Calculated properties

## Sr8RuPt3 (#221)
PBEsol+DMFT results
largest lasting moment of a d shell in the paramagnet: 0.395 μB
largest instantaneous moment of a d shell: 1.263 μB
mass enhancement of the quasiparticles: 1.209

## Zn3V2O8 (Cmce)
PBEsol+DMFT results
largest lasting moment of a d shell in the paramagnet: 0.081 μB
largest instantaneous moment of a d shell: 1.475 μB

## TiTaIn2 (#123)
PBEsol+DMFT results
largest lasting moment of a d shell in the paramagnet: 0.409 μB
largest instantaneous moment of a d shell: 1.685 μB
mass enhancement of the quasiparticles: 1.302

## 1T-VS2, -1.2% axial strain in the [11-20] direction
PBEsol+DMFT results
largest lasting moment of a d shell in the paramagnet: 0.421 μB
largest instantaneous moment of a d shell: 1.831 μB
mass enhancement of the quasiparticles: 1.413

## Ta2NbSi2 (#127)
PBEsol+DMFT results
largest lasting moment of a d shell in the paramagnet: 0.089 μB
largest instantaneous moment of a d shell: 1.716 μB
mass enhancement of the quasiparticles: 1.047

## MgVO3 (#63)
PBEsol+DMFT results
largest lasting moment of a d shell in the paramagnet: 1.013 μB
largest instantaneous moment of a d shell: 1.585 μB

## MgScIrRh (#216)
PBEsol+DMFT results
largest lasting moment of a d shell in the paramagnet: 0.032 μB
largest instantaneous moment of a d shell: 1.104 μB
mass enhancement of the quasiparticles: 1.037

## TiTaHfAl5 (#123)
PBEsol+DMFT results
largest lasting moment of a d shell in the paramagnet: 0.119 μB
largest instantaneous moment of a d shell: 1.643 μB
mass enhancement of the quasiparticles: 1.064

## Mo2RuAl3 (P63/mmc), on the lattice of Nb2RuAl3
PBEsol+DMFT results
largest lasting moment of a d shell in the paramagnet: 0.133 μB
largest instantaneous moment of a d shell: 1.818 μB
mass enhancement of the quasiparticles: 1.129

## Au3NbSeS2Te (#8)
PBEsol+DMFT results
largest lasting moment of a d shell in the paramagnet: 0.000 μB
largest instantaneous moment of a d shell: 1.688 μB

## Ba2TaMnO6 (Fm-3m)
PBEsol+DMFT results
remark: not the ground state
largest lasting moment of a d shell in the paramagnet: 3.890 μB
largest instantaneous moment of a d shell: 3.968 μB

## FePt3B2 (Fmm2), on the lattice of FeNi3B2
PBEsol+DMFT results
largest lasting moment of a d shell in the paramagnet: 0.562 μB
largest instantaneous moment of a d shell: 1.782 μB
mass enhancement of the quasiparticles: 1.528